KNaTe in Pnma
functional: HSE06
theoretical E_gap: 2.89 eV